First-principles data

solid C12H27S3Sb (SMILES CC(C)(C)[S][Sb]([S]C(C)(C)C)[S]C(C)(C)C), molecular crystal, space group P63, 2 formula units per primitive cell, an ordered model of a disordered crystal | PBE0-D4//rev-vdW-DF2 (remark: the same calculation in rev-vdW-DF2 missed its lab check on differences between like compounds) | sublimation enthalpy at 298 K 110.8 kJ/mol
sublimation Mn2(C4H14NSi2)4(s) → Mn2(C4H14NSi2)4(g) (C4H14NSi2 has SMILES C[SiH](C)[N-][SiH](C)C), molecular crystal, space group P-1, Z = 1 in the primitive cell | r²SCAN-D4//rev-vdW-DF2 (remark: the same calculation in rev-vdW-DF2 missed its lab check on differences between like compounds; the crystal's bond lengths may be wrong, to judge by measurements) | sublimation enthalpy at 298 K 148.0 kJ/mol
the sublimation Sn3(Me)6S3(s) → Sn3(Me)6S3(g), molecular crystal, space group P21/c, 8 formula units per primitive cell | PBE0-D4//rev-vdW-DF2 (remark: the same calculation in rev-vdW-DF2 missed its lab check on differences between like compounds) | sublimation enthalpy at 298 K 114.7 kJ/mol